Q: What does r2SCAN+rVV10 give for the band of the Mo-O stretch of OH bonded to Mo (one mode per cell) at the reacting site after the step O-MoCl4* + H2O + H2O → O-MoCl3(OH)* + HCl + H2O (earlier: MoCl5 binds at O-H and loses Cl as HCl) on hydroxylated (101) face of α-cristobalite SiO2 with 4.9 OH nm⁻² present as single silanols (simulation cell of 1.6 nm²) (remark: such values missed their lab check in r2SCAN+rVV10; the product may have lower forms)?
A: The harmonic wavenumber is 705 cm⁻¹ and the harmonic frequency of the deuterated isotopologue (D replacing H) is 706 cm⁻¹.

Q: What does r2SCAN give for Pca2₁ Hf0.5Zr0.5O2 with Y on 3.12% and Ta on 3.12% of the cation sites (no applied stress, random alloy modelled by one Hf15Zr15YTaO64 SQS, single-domain, axis convention: 1 the longest axis, 3 parallel to P on the fluorite-referenced branch) (remark: not checked against measurements)?
A: The piezo coefficient d33 is -1.8 pm/V, the piezo coefficient d31 is -4.3 pm/V, the piezo coefficient d32 is -2.2 pm/V, the piezo coefficient d15 is -3.7 pm/V, the piezo coefficient d24 is 7.6 pm/V and the film piezoelectric modulus d33,f under substrate clamping, along c is -3.66 pm/V.

Q: What does PBE0-D3(BJ) give for the gas-phase reaction Zn(OiPr)2 → ZnH(OiPr) + Me2CO?
A: The modulus of the imaginary harmonic frequency of the transition structure is 615 cm⁻¹, the internuclear distance of the partially broken C-H bond in the activated complex is 1.608 Å, the internuclear distance of the partially broken Zn-O bond in the activated complex is 1.994 Å and the Zn-H distance of the forming bond at the TS is 1.641 Å.

Task: estimate the rev-vdW-DF2 result for BH2 adsorbed on Mo(110) with an Br precoverage of 6.2 nm⁻² (A = 1.12 nm²).
Answer: shortest B–Mo bond length between adsorbate and surface 2.20 Å, shortest H–Mo bond length between adsorbate and surface 1.87 Å and longest B-H bond length in the adsorbate 1.31 Å

Task: estimate the r2SCAN+rVV10 result for the reaction Ru(EtCp)* + H2 → RuH* + EtCpH on β-Si3N4(0001) with 6.0 OH and 6.0 NH per nm², carrying the product of O-H* + Ru(EtCp)2 → O-Ru(EtCp)* + EtCpH (supercell area of 1.50 nm²) (remark: a structure isn't fully relaxed; the slab has a lower form).
Answer: length of the Ru-H bond created by the reaction, measured in the product 1.55 Å

Task: estimate the HSE06 on r2SCAN geometries result for Ni on Si's site at the 30° Shockley partial in Si (Fd-3m) (Burgers vector 1/6⟨112⟩, line along ⟨110⟩, glide plane (111), core structure: glide set, with its core atoms paired along the line, one defect per 15.4 Å of line) (remark: not checked against measurements).
Answer: most stable charge state at the dislocation core with the Fermi level at mid-gap 0.00 e, ground-state charge of the defect in bulk material away from the dislocation, EF at the middle of the band gap -1 e, core-site defect level (0/-1) above bulk Ev 0.60 eV, core-site defect level (-1/-2) above bulk Ev 0.95 eV, charge transition level ε(+1/0) in the bulk, relative to the VBM 0.12 eV and charge transition level ε(0/-1) in the bulk, relative to the VBM 0.57 eV

Q: What does HSE06 on r2SCAN geometries give for a Ga atom (bonded to 4 O at 1.83 to 1.88 Å) in amorphous oxide with a metal composition of In:Ga:Zn = 1:3:6 (sample 3, generated by quenching, no defect introduced) (remark: such values missed their lab check; a learned potential made the glass)?
A: The ⁷¹Ga quadrupolar coupling constant C_Q is 9.6 MHz.

Task: estimate the ωB97M-V without VV10//ωB97X-D3(BJ) result for gaseous ZrH2F (name: fluorodihydridozirconium).
Answer: electric dipole moment 1.45 D